Simulation summary

## BaVCl6 (R-3), spins parallel
LDA results
mean atomic volume: 22 Å³ per atom

## MnFeCo3Ni3 (C2/m)
PBEsol results
frequency of the lowest Γ-point optical mode (negative values denote imaginary frequencies): 133.3 1/cm